Computed values

formula; space group; system; functional; remark; result; experiment
La5PSb4; I4/mmm; -; PBEsol; -; density of states within about 0.2 eV of the Fermi level 0.139 states/eV per atom; -
cubic lutetium fluoride; Pm-3m, no. 221; +1.2% axial strain in the [001] direction; PBEsol; -; "density 4.907 g/cm³; mean distance to the nearest neighbour 2.139 Å; shortest distance from F to its first shell of neighbours 2.132 Å; longest distance from F to its first shell of neighbours 2.159 Å; mean transverse strain -0.052 %"; unstrained LuF3 (Pnma): density 8.33 g/cm³
hexagonal NaAs4N3O6; P6/mmm, no. 191; -; rev-vdW-DF2; without LO-TO splitting; top optical phonon 2122 cm⁻¹; -
rhombohedral KHI2; R-3m, no. 166; -; HSE06; -; volume 47 Å³ per atom; -